- calcium difluoride in Fm-3m, #225, substitutional As impurity at the F site: r2SCAN meta-GGA distance between As and its nearest neighbor Ca in the -2 charge state 2.59 Å, off-center displacement of As (charge state -2) 0.90 Å